According to rev-vdW-DF2, solid Nb(C5H15N2Si)(NtBu)(NMe2)2 (C5H15N2Si has SMILES CN(C)[N-][Si](C)(C)C) (molecular solid, space group: P21/c, formula units per primitive cell: 8, packing: hypothetical, from the Ta analog) has an average Nb-N bond distance of 2.053 Å, a shortest intermolecular d(C···H) of 2.66 Å, a shortest intermolecular H···H distance of 2.16 Å, a shortest intermolecular C···C distance of 3.48 Å and a shortest intermolecular d(Nb···C) of 4.25 Å.